Calculated properties

Crystal  Symmetry  Functional  Result
EuMg₂Bi₂  P-3m1  r2SCAN+rVV10  energy separation to the next valence band of the same spin 0.00 eV
AuInSn  Pnma  r²SCAN  unscreened plasma energy of the conduction electrons 6.09 eV; smallest principal Drude plasma energy ħω_p 5.86 eV; position of the lowest plasmon resonance 12.65 eV; plasmonic FOM (−Re ε/Im ε) at 633 nm 0.67; solar absorptance of an opaque sample 26 %; T_lum (film thickness 10 nm) 15 %
La₅Sn₄  C2/m  r²SCAN  partial DOS of La 5d states at EF per eV and La atom 0.79; partial DOS of La 4f states at EF per eV and La atom 0.061; partial DOS of Sn 5s states at EF per eV and Sn atom 0.008; partial DOS of Sn 5p states at EF per eV and Sn atom 0.15
Ba₂HOBr  Cmme  r2SCAN+rVV10  modulus of the oxygen nuclear quadrupole coupling e²Qq/h 0.647 MHz; highest O NQR frequency 0.174 MHz; Vzz(H) -0.034 ×10²¹ V/m²; electric field gradient asymmetry η at the hydrogen nucleus 0.54; modulus of the hydrogen nuclear quadrupole coupling e²Qq/h 0.0024 MHz; highest H NQR frequency 0.0021 MHz
Ruddlesden-Popper Ba₂RuO₄  -  r²SCAN  optical absorption per unit volume of a small spherical particle in water between 400 and 700 nm 7.0 μm²/μm³; optical absorption per unit volume of a small spherical particle in water between 700 and 1350 nm 12 μm²/μm³
LaPd₂Si₃  I4/mmm  r²SCAN  intensity reflection coefficient at 450 nm 45 %; intensity reflection coefficient at 550 nm 45 %; intensity reflection coefficient at 633 nm 48 %; intensity reflection coefficient at 650 nm 49 %
Ba₃Al₂Ge₂  Immm  r²SCAN  Vzz(Al) -1.09 ×10²¹ V/m²; electric field gradient asymmetry η at the aluminum nucleus 0.39; modulus of the aluminum nuclear quadrupole coupling e²Qq/h 3.86 MHz; highest Al NQR frequency 1.13 MHz; Vzz(Ge) 2.20 ×10²¹ V/m²; electric field gradient asymmetry η at the germanium nucleus 0.81
CuBrCl₄  C2/c  HSE06  calculated minimum vertical gap between the valence and conduction bands 1.21 eV
ScHfZn₄  Pmmm  r²SCAN  intensity reflection coefficient at 450 nm 42 %; intensity reflection coefficient at 550 nm 47 %; intensity reflection coefficient at 633 nm 55 %; intensity reflection coefficient at 650 nm 55 %
MgCrRu₂  P4/mmm  r²SCAN  electron occupation of the 3d subshell per chromium atom 5.0; EF-referenced center of mass of the occupied Cr 3d partial DOS -2.61 eV; electron occupation of the 4d subshell per ruthenium atom 7.5; EF-referenced center of mass of the occupied Ru 4d partial DOS -2.50 eV
Cu₇Ga  Fm-3m  r²SCAN  Bader volume averaged over Cu sites 11.7 Å^3; Bader volume averaged over Ga sites 12.4 Å^3
HoZn₃  Pnma  r²SCAN  (ρλ)_max (worst transport axis) 24.9 ×10⁻¹⁶ Ω m²